Calculated properties

formula & case & method & remark & result \\
\hline
Co substituting for Ni at the Σ3 (112)[1-10] symmetric tilt grain boundary in CsCl-type NiAl & areal solute density 2.49 atoms/nm² & r2SCAN + Landauer transport & this method missed its lab check on pure metals' clean boundaries; the solute hardly binds there; the solute's site lies off the boundary plane; what a magnetic solute adds depends strongly on the functional; the functionals differ on the solute's moment; may not be converged & ΔRA relative to the clean boundary 0.127 fΩ m²; area-normalized resistance 0.418 fΩ m²; 1 − T̄ (T̄ = mean electron transmission probability) 30.4 %; Landauer conductance per unit area 0.7287 ×10¹⁵ S/m² \\
amorphous WO3 with 4.1 OH per nm² (a model of tungsten's native oxide) & full inhibitor layer of bis(dimethylamino)dimethylsilane (bound by SiMe2(NMe2)2 + 2 H* → SiC4H13N* + C2H7N), 1.46 nm² cell, 2.0 molecules per nm² & HSE06-D3(BJ)//r2SCAN+rVV10 & r2SCAN+rVV10 missed its lab check on layers' densities and losses; one patch of a glass that a learned potential made; the first product reacted further & mean ΔEr per molecule -1.34 eV; reaction energy for re-adsorption of the most weakly bound molecule -0.78 eV \\
gaseous Ru(acac)2 & name: bis(acetylacetonato)ruthenium & PBE0-D3(BJ)//ωB97X-D3(BJ) & not checked against measurements & vertical ionization energy 6.55 eV; EA (vertical) 1.00 eV; EA (adiabatic) 1.04 eV; VDE (anion) 1.04 eV \\
regular network Zn-O bond near the interface of a-InGa₃Zn₂O₈ with an a-HfO₂ overlayer & 0.3 Å into the amorphous HfO2 from interface 1, total charge 0, reaction: Zn-O + H2O → Zn-OH + H-O & r2SCAN + transition-state theory with a kT/h prefactor & one path at one site in one model; not checked against measurements & log₁₀ of the forward reaction rate (s⁻¹) including zero-point energy at 125 °C -0.8; log₁₀ of the forward reaction rate (s⁻¹) including zero-point energy at 400 °C 5.0; log10(k_rev/s⁻¹) with zero-point energy correction at 125 °C 3.5; log10(k_rev/s⁻¹) with zero-point energy correction at 400 °C 7.6 \\
O-precovered Rh(111) (9.9 × 10¹⁴ O cm⁻²): N₂* → 2 N* & A = 1.01 nm² & rev-vdW-DF2 & this method missed its lab check on clean surfaces' barriers; the barrier may be too high, as the path starts above the reactants' lowest state; the layer rearranges into a higher form than its reference, and a lower one may exist; the search may have missed a lower arrangement of the layer & forward activation barrier from the adsorbed reactant 3.77 eV; transition-state energy referenced to the vapor-phase reactant 3.64 eV \\
the gas-phase ligand exchange MoOF4 + Si2H6 → MoH(O)F3 + SiH3SiH2F & - & ωB97X-D3(BJ) & - & r(Mo–F) of the reacting bond in the first reactant 1.84 Å; Mayer bond order of the reacting Mo-F bond in the first reactant 0.90; net charge on the Mo atom in reactant 1 by Hirshfeld partitioning 1.13 e; Si–H bond length (reacting bond, second reactant) 1.49 Å; MBO of the reacting Si–H bond in reactant 2 0.95; net atomic charge of the reacting Si in reactant 2 by Hirshfeld partitioning 0.2 e \\
atomic O adsorbed on α-cristobalite SiO2(101) with 4.9 Cl per nm² & coverage 0.61 per nm² & r2SCAN+rVV10 & at best metastable, as a reacted form is lower in r2SCAN+rVV10; a bond of the surface opens & d_min(O_ads-Si_surf) 1.65 Å; minimum O_ads–O_surf bond length 1.50 Å \\
germanium & C substitutional neighboring a N substitutional (C_Ge–N_Ge), at the measured lattice, charge -1, atom: C with 3 Ge at 1.94 Å, part of the defect & r2SCAN ΔSCF & such values missed their lab check; one k-point can split like atoms by about 0.3 eV & C 1s core-level binding energy shift relative to substitutional C on the Ge site in charge state 0 -1.81 eV; initial-state C 1s binding-energy shift with respect to the C_Ge defect with charge 0 -1.77 eV; final-state relaxation contribution to the C 1s BE shift (reference: C on the Ge sublattice at charge 0) -0.04 eV \\